DFT results

Formula, Space group, Functional, Result
InPuBr5, P-1, r2SCAN+rVV10, shortest In–Br distance 2.73 Å; shortest Pu–Br distance 2.79 Å
Sc4BiPSe2, P2/m, r2SCAN, shortest Sc–P distance 2.65 Å; shortest Sc–Se distance 2.71 Å; shortest Sc–Bi distance 2.87 Å
K2NaYI6, R3, r2SCAN+rVV10, shortest Y–I distance 3.02 Å; shortest Na–I distance 3.12 Å; shortest K–I distance 3.46 Å
Ca2TaIr4Ga3, P-4m2, r2SCAN, shortest Ir–Ga distance 2.48 Å; shortest Ta–Ir distance 2.55 Å; shortest Ca–Ga distance 3.14 Å
Ba3SiI2, Fddd, r2SCAN+rVV10, shortest Ba–Si distance 3.24 Å; shortest Ba–I distance 3.54 Å
CsKEu2Bi2, P4mm, r2SCAN+rVV10, shortest Eu–Bi distance 3.31 Å; shortest K–Bi distance 3.70 Å; shortest Cs–Bi distance 3.76 Å
CaBiGaO4, Cmcm, r2SCAN, shortest Ga–O distance 1.80 Å; shortest Bi–O distance 2.20 Å; shortest Ca–O distance 2.32 Å
C8H10Cl2O4Pb2, P21/c, r2SCAN+rVV10, shortest H–C distance 1.09 Å; shortest C–O distance 1.26 Å; shortest Pb–O distance 2.55 Å; shortest H–Cl distance 2.81 Å
MnPd6Au2, P-1, r2SCAN, shortest Mn–Pd distance 2.76 Å; nearest-neighbour spacing d(Pd–Pd) 2.77 Å; shortest Pd–Au distance 2.78 Å
Rb6Au2OBr2, C2/m, r2SCAN+rVV10, shortest Rb–O distance 2.71 Å; shortest Rb–Br distance 3.33 Å; shortest Rb–Au distance 3.43 Å
BaCu5GaP2, P4/mmm, r2SCAN, shortest Cu–P distance 2.30 Å; nearest-neighbour spacing d(Cu–Cu) 2.55 Å; shortest Cu–Ga distance 2.55 Å; shortest Ba–P distance 3.38 Å
CaHfPd2, P4/mmm, r2SCAN, shortest Hf–Pd distance 2.79 Å; shortest Ca–Pd distance 3.19 Å
Sr2YCu2CoO7, Fmmm, r2SCAN+U, shortest Co–O distance 1.82 Å; shortest Cu–O distance 1.92 Å; shortest Sr–O distance 2.37 Å; shortest Y–O distance 2.38 Å
Ga13Sn3, Amm2, r2SCAN, nearest-neighbour spacing d(Ga–Ga) 2.70 Å; shortest Ga–Sn distance 2.90 Å
ZrAu2Zn2, Cmcm, r2SCAN, nearest-neighbour spacing d(Zn–Zn) 2.67 Å; shortest Au–Zn distance 2.68 Å; shortest Zr–Au distance 2.80 Å
Ti2WRu, P4/mmm, r2SCAN, shortest Ti–Ru distance 2.67 Å; shortest Ti–W distance 2.73 Å
Ba2Ag5Ge3, P-4m2, r2SCAN, shortest Ag–Ge distance 2.60 Å; nearest-neighbour spacing d(Ge–Ge) 2.71 Å; nearest-neighbour spacing d(Ag–Ag) 2.77 Å; shortest Ba–Ag distance 3.50 Å
Sr3ScP3, P21/c, r2SCAN+rVV10, shortest Sc–P distance 2.50 Å; shortest Sr–P distance 2.93 Å
CaPd2Al10, Cmcm, r2SCAN, shortest Pd–Al distance 2.59 Å; nearest-neighbour spacing d(Al–Al) 2.62 Å; shortest Ca–Al distance 3.21 Å
BaRh2Zn3, Cmcm, r2SCAN, shortest Rh–Zn distance 2.52 Å; shortest Ba–Zn distance 3.19 Å
NaPuVBr6, P-31c, r2SCAN+U+rVV10, shortest V–Br distance 2.66 Å; shortest Pu–Br distance 2.87 Å; shortest Na–Br distance 2.95 Å
copper(II) sulfate, P-1, r2SCAN+U, shortest S–O distance 1.47 Å; shortest Cu–O distance 1.91 Å
Ce3BiO4, P4/mmm, r2SCAN+U, shortest Ce–O distance 2.28 Å; shortest Ce–Bi distance 3.68 Å
CuMnP2O7, C2, r2SCAN+U, shortest P–O distance 1.51 Å; shortest Cu–O distance 1.99 Å; shortest Mn–O distance 2.04 Å
Hf3Ni4Si2, P-62m, r2SCAN, shortest Ni–Si distance 2.41 Å; nearest-neighbour spacing d(Ni–Ni) 2.44 Å; shortest Hf–Ni distance 2.47 Å
Cs5SbO4F2, Amm2, r2SCAN+rVV10, shortest Sb–O distance 1.89 Å; shortest Cs–F distance 2.89 Å; shortest Cs–O distance 2.89 Å
Sr2Te3O8, C2/c, r2SCAN, shortest Te–O distance 1.85 Å; shortest Sr–O distance 2.43 Å
Cr3TeI6Br, P3m1, r2SCAN+U+rVV10, shortest Cr–Br distance 2.68 Å; shortest Cr–Te distance 2.72 Å; shortest Cr–I distance 2.75 Å
Pt, R-3m, r2SCAN, nearest-neighbour spacing d(Pt–Pt) 2.75 Å
NaP3O8, C2/m, r2SCAN, shortest P–O distance 1.47 Å; shortest Na–O distance 2.41 Å
Sr3Ag7Ge4, C2/m, r2SCAN, shortest Ag–Ge distance 2.64 Å; shortest Sr–Ge distance 3.21 Å
LaAgSe2, Cc, r2SCAN+rVV10, shortest Ag–Se distance 2.65 Å; shortest La–Se distance 2.96 Å